Computed values

We ran DFT-HSE06 on Ga₂Y₈InMg₅ (space group #65) (near configuration) (remark: doubtful: it includes the strain energy of another functional's geometry) and found that its pair association energy (negative favors association) is 0.145 eV.
When Ti₅Zr₃PN₇ (space group #5) (dopants far apart) is calculated with OFR2 (remark: doubtful: it includes the strain energy of another functional's geometry), the pair association energy (negative favors association) is -0.371 eV.
We ran PET-OMat-S (machine-learned potential) on W₈PbTa₇ (space group #12) (dopants far apart) and found that its pair association energy (negative favors association) is -0.039 eV.
When Al₃Sc₃SiN₅ (space group #8) (dopants far apart) is calculated with rMS-RPBEl (remark: doubtful: it includes the strain energy of another functional's geometry), the pair association energy (negative favors association) is -1.493 eV.
We ran HSE12s on Ga7SeN8 (space group Cm) (far pair) (remark: doubtful: it includes the strain energy of another functional's geometry) and found that its pair association energy (negative favors association) is -1.085 eV.
We ran PET-MAD-S 1.6 (machine-learned potential) on GaAl₁₅Ti₄Hf₄ (space group #1) (middle dopant–dopant configuration) and found that its pair association energy (negative favors association) is 0.003 eV.
We ran DFT-r2SCAN on AlCo7Si8 (space group P1) (far pair) and found that its pair association energy (negative favors association) is 0.368 eV.
We ran DFT-HSE06 on Zn₇AlS₅Te₃ (space group #1) (middle dopant–dopant configuration) (remark: doubtful: it includes the strain energy of another functional's geometry) and found that its pair association energy (negative favors association) is -0.139 eV.
When Al₃GaB₄CN₇ (space group #1) (dopants far apart) is calculated with DFT-r2SCAN (remark: doubtful: the cells may differ in a second way, such as a distortion that only some of them made, so their differences needn't come from the stated change), the pair association energy (negative favors association) is -2.048 eV.
When Ru₂Ta₁₆C₉ (space group #12) (middle dopant–dopant configuration) is calculated with DFT-HSE06 (remark: doubtful: it includes the strain energy of another functional's geometry), the pair association energy (negative favors association) is -0.180 eV.
We ran DFT-PBEsol on ZnHg₇AsTe₇ (space group #8) (middle dopant–dopant configuration) (remark: doubtful: the reference from which the result counts may be unsound) and found that its pair association energy (negative favors association) is 0.134 eV.
When W₃Mg₆O₁₄N (space group #8) (middle dopant–dopant configuration) is calculated with DFT-PBEsol (remark: doubtful: two programs disagree under PBEsol), the pair association energy (negative favors association) is -1.153 eV.
We ran DFT-HSE06 on Bi₈In₇Hf (space group #5) (near configuration) (remark: doubtful: it includes the strain energy of another functional's geometry) and found that its pair association energy (negative favors association) is 0.309 eV.
We ran MACE-MPA-0 (machine-learned potential) on CdHf₅Si₄ (space group #1) (near configuration) and found that its pair association energy (negative favors association) is 1.464 eV.
We ran DFT-HSE06 on Hg₂Ag₄Ge₂PS₇ (space group #44) (near configuration) (remark: doubtful: it includes the strain energy of another functional's geometry) and found that its pair association energy (negative favors association) is 0.118 eV.
When Sb₁₂Se₂Te₂₁ (space group #1) (near configuration) is calculated with TM (remark: doubtful: it includes the strain energy of another functional's geometry), the pair association energy (negative favors association) is -0.466 eV.
When In₂Pd₄LaSr₉ (space group #1) (near configuration) is calculated with r²SCAN+SOC (remark: doubtful: it includes the strain energy of another functional's geometry), the pair association energy (negative favors association) is 0.078 eV.
When Al₄Ti₁₂C₇P (space group #164) (middle dopant–dopant configuration) is calculated with DFT-r2SCAN (remark: doubtful), the pair association energy (negative favors association) is 0.309 eV.
We ran DFT-r2SCAN on PdCu₇Sr₈ (space group #187) (dopants far apart) (remark: doubtful) and found that its pair association energy (negative favors association) is 0.086 eV.
We ran HSE12s on Al₈FeMn₇ (space group #227) (dopants far apart) (remark: doubtful: it includes the strain energy of another functional's geometry) and found that its pair association energy (negative favors association) is -0.014 eV.
We ran DFT-HSE06 on Hf11WO3 (space group P1) (close pair) (remark: doubtful: it includes the strain energy of another functional's geometry) and found that its pair association energy (negative favors association) is -0.639 eV.
We ran DFT-PBEsol on Ga8As5SeSb2 (space group C2) (far pair) (remark: doubtful) and found that its pair association energy (negative favors association) is 0.116 eV.
We ran DFT-HSE06 on Ba₉K₉Sb₈Te (space group #1) (middle dopant–dopant configuration) (remark: doubtful: it includes the strain energy of another functional's geometry) and found that its pair association energy (negative favors association) is 0.084 eV.
When SnBGe10 (space group P1) (middle pair) is calculated with GFN1-xTB (tight binding), the pair association energy (negative favors association) is -0.032 eV.